Computed values

formula & system & theory & remark & result \\
\hline
amorphous phase of In-Ga-Zn-O with 2:1:3 cation stoichiometry & O atom (of a hydroxyl; neighbours Zn at 2.03 Å (which has 3 O), Zn at 2.10 Å (3 O), Zn at 2.10 Å (4 O); H at 1.010 Å; 1.01 Å from the defect) at interstitial H (charge -1; as a hydroxyl; nearest metals Zn at 2.5 Å, Ga at 2.7 Å, Zn at 2.7 Å, In at 2.9 Å and In at 2.9 Å) & r²SCAN & such values missed their lab check; a learned potential made the glass; it may ionize in a larger cell; metals trap two of the electrons, and in HSE06 such forms are almost never as stable as charge +1; includes a lasting rearrangement of the glass & ¹⁷O quadrupole coupling constant (C_Q) -4.60 MHz; η$_{Q}$ 0.36 \\
amorphous In-Ga oxide (In:Ga = 2:1) & O atom (bonded to 2 In and 1 Ga; 3.56 Å from the defect) at interstitial H (charge -1; as H on metal; nearest metals In at 1.8 Å, In at 2.0 Å, In at 3.0 Å, In at 3.4 Å and Ga at 3.5 Å) & r²SCAN & such values missed their lab check; a learned potential made the glass; usually not the lowest form at this charge; includes a lasting rearrangement of the glass & ¹⁷O quadrupole coupling constant (C_Q) 5.09 MHz; η$_{Q}$ 0.46 \\
a-Ga-Zn-O (cation ratio Ga:Zn = 1:2) & O atom (bonded to 2 Ga and 1 Zn; 2.97 Å from the defect) at interstitial H (charge -1; as a hydroxyl; nearest metals Zn at 2.5 Å, Ga at 2.5 Å, Zn at 2.6 Å, Ga at 2.7 Å and Zn at 2.8 Å) & LAK on r2SCAN geometries & such values missed their lab check; a learned potential made the glass; it may ionize in a larger cell; metals trap two of the electrons, and in HSE06 such forms are almost never as stable as charge +1 & ¹⁷O quadrupole coupling constant (C_Q) 5.44 MHz \\
a-InGaZnO$_{4}$ obtained at a quenching rate of 3 K ps⁻¹ & O atom (bonded to 1 Ga and 3 Zn; 4.00 Å from the defect) at an O vacancy (charge 0; the missing O was bonded to 2 In and 2 Zn; nearest metals In at 1.9 Å, In at 1.9 Å, Zn at 2.2 Å, Zn at 2.3 Å and Ga at 3.4 Å) & LAK on r2SCAN geometries & such values missed their lab check; a learned potential made the glass & ¹⁷O quadrupole coupling constant (C_Q) 2.92 MHz \\
a-Ga-Zn-O (cation ratio Ga:Zn = 1:1) & O atom (bonded to 2 Ga and 1 Zn; to 2 Ga without the defect; 3.22 Å from the defect) at an O vacancy holding two H (charge +2; as one H on metal and a hydroxyl; the missing O was bonded to 2 Ga and 1 Zn; nearest metals Ga at 1.5 Å, Zn at 2.4 Å, Ga at 2.5 Å, Zn at 3.1 Å and Zn at 3.3 Å) & LAK on r2SCAN geometries & such values missed their lab check; a learned potential made the glass & ¹⁷O quadrupole coupling constant (C_Q) 5.41 MHz \\